Computed values

We ran r²SCAN+rVV10 with the gap of HSE06, with independent particles on orthorhombic LiGe<sub>3</sub>N<sub>4</sub> (space group Pca2<sub>1</sub>) and found that its film extinction coefficient at 193 nm is 0.86 and its film n at 193 nm is 2.71.

When orthorhombic GaInN<sub>2</sub> (space group Pna2<sub>1</sub>) is calculated with r²SCAN with the gap of HSE06, with independent particles, the film extinction coefficient at 193 nm is 1.15 and the film n at 193 nm is 2.51.

We ran r²SCAN, with independent particles on orthorhombic Re<sub>2</sub>BaSi<sub>2</sub> (space group Fddd) and found that its film extinction coefficient at 193 nm is 1.98, its film n at 193 nm is 1.85 and its layer thickness d (OD = 3, λ = 193 nm) is 54 nm.

When rhombohedral SnInTa<sub>8</sub> (space group R-3m) is calculated with r²SCAN, with independent particles, the film extinction coefficient at 193 nm is 2.71, the film n at 193 nm is 1.55 and the layer thickness d (OD = 3, λ = 193 nm) is 40 nm.

When cubic AlGaRu<sub>2</sub> (space group Fm-3m) is calculated with r²SCAN+rVV10, with independent particles, the film extinction coefficient at 193 nm is 0.89, the film n at 193 nm is 2.65 and the layer thickness d (OD = 3, λ = 193 nm) is 115 nm.

We ran r²SCAN, with independent particles on hexagonal Pt<sub>2</sub>LaB (space group P6<sub>2</sub>22) and found that its film extinction coefficient at 193 nm is 2.05, its film n at 193 nm is 1.62 and its layer thickness d (OD = 3, λ = 193 nm) is 53 nm.

When TaMoAs2 (space group P-6m2) is calculated with r²SCAN, with independent particles, the film extinction coefficient at 193 nm is 2.90, the film n at 193 nm is 2.50 and the layer thickness d (OD = 3, λ = 193 nm) is 35 nm.

We ran r²SCAN with the gap of HSE06, with independent particles on trigonal Al<sub>3</sub>Y<sub>6</sub>LiS<sub>14</sub> (space group P3) and found that its film extinction coefficient at 193 nm is 1.78 and its film n at 193 nm is 2.66.